Computed values

According to the RPA on a reaction (on r2SCAN's orbitals), NaLiS [No. 129] has an energy to give off solid S by the RPA of 4.09 eV per S atom. At the the RPA on a reaction (on r2SCAN's orbitals) level, CoAsS [Pmn21] shows an energy to give off solid S by the RPA of 1.00 eV per S atom. According to the RPA on a reaction (on r2SCAN's orbitals), RbCu₂VS₄ [No. 40] has an energy to give off solid S by the RPA of 1.03 eV per S atom.